Computed values

crystal & case & functional & remark & energy of the transition state less that on the clean surface, both relative to the gas [eV] \\
\hline
the reaction Sc(acac)3* → Sc(CH3C(O)CHC(CH2)O)(acac)2* + H* on Al/Sc-terminated Al3Sc(111) precovered with 3.4 C2H5 per nm² & 2.03 nm² cell, acac: acetylacetonate & optB88-vdW//rev-vdW-DF2 & the same calculation in rev-vdW-DF2 missed its lab check on clean surfaces' barriers & 1.63 \\